compound, case, method, remark, mean electrostatic potential at the upper layer's atoms minus the lower's [mV]
rhombohedrally stacked bilayer MoSi2N4 (AbBcBbA–BcCaCcB), "P⊥ = 1 GPa, sites bottom → top, anions uppercase", rev-vdW-DF2 with spin-orbit coupling, not checked against measurements, 164.7